First-principles data

formula; symmetry; case; theory; result
AsCuGeTe; Pmn21; temperature: 300; Boltzmann equation in the hybrid HSE06; "mean relative phonon linewidth at 300 K (HSE06) 1.1 %; off-diagonal fraction κ_OD/κ_L at 300 K from phonon Boltzmann transport at the HSE06 level 0.76 %"
LiAsTeO6; P-31c; -; Boltzmann equation in the hybrid HSE06; mean relative phonon linewidth at 300 K (HSE06) 16.0 %
MnNiO6Y2; P21/c; temperature: 300; Boltzmann equation in the hybrid HSE06; "mean relative phonon linewidth at 300 K (HSE06) 1.7 %; off-diagonal fraction κ_OD/κ_L at 300 K from phonon Boltzmann transport at the HSE06 level 6.00 %"
In2Te; P-3m1; -; Boltzmann equation in the hybrid HSE06; mean relative phonon linewidth at 300 K (HSE06) 9.0 %
Li3O4Pa; I4/mmm; -; Boltzmann equation in the hybrid HSE06; mean relative phonon linewidth at 300 K (HSE06) 51.6 %
Ba3Sn2; P4/mbm; temperature: 300; Boltzmann equation in the hybrid HSE06; "mean relative phonon linewidth at 300 K (HSE06) 2.4 %; off-diagonal fraction κ_OD/κ_L at 300 K from phonon Boltzmann transport at the HSE06 level 8.18 %"
O4Ti2V; C2/m; temperature: 300; Boltzmann equation in the hybrid HSE06; "mean relative phonon linewidth at 300 K (HSE06) 1.0 %; off-diagonal fraction κ_OD/κ_L at 300 K from phonon Boltzmann transport at the HSE06 level 1.47 %"
CuFNbO3; P-1; temperature: 300; Boltzmann equation in the hybrid HSE06; "mean relative phonon linewidth at 300 K (HSE06) 2.2 %; off-diagonal share of the phonon thermal conductivity at 300 K calculated with HSE06 7.30 %"
double perovskite Ba2NiMoO6; Fm-3m; -; Boltzmann equation in the hybrid HSE06; mean relative phonon linewidth at 300 K (HSE06) 1.6 %
CuMnTeO6; Pc; temperature: 300; Boltzmann equation in the hybrid HSE06; "mean relative phonon linewidth at 300 K (HSE06) 1.1 %; off-diagonal fraction κ_OD/κ_L at 300 K from phonon Boltzmann transport at the HSE06 level 2.88 %"
spinel GeNi2O4; -; -; Boltzmann equation in the hybrid HSE06; mean relative phonon linewidth at 300 K (HSE06) 1.1 %
CrMoO7V; P-1; -; Boltzmann equation in the hybrid HSE06; mean relative phonon linewidth at 300 K (HSE06) 2.1 %
Cd2MnTe3; Imm2; temperature: 300; Boltzmann equation in the hybrid HSE06; "mean relative phonon linewidth at 300 K (HSE06) 1.6 %; off-diagonal fraction κ_OD/κ_L at 300 K from phonon Boltzmann transport at the HSE06 level 1.14 %"
monoclinic Ag3O4V; -; -; Boltzmann equation in the hybrid HSE06; mean relative phonon linewidth at 300 K (HSE06) 9.8 %
GeHgNa2Te4; I-4; temperature: 300; Boltzmann equation in the hybrid HSE06; mean relative phonon linewidth at 300 K (HSE06) 15.9 %
BiLiSn3Te5; R3m; -; Boltzmann equation in the hybrid HSE06; mean relative phonon linewidth at 300 K (HSE06) 15.3 %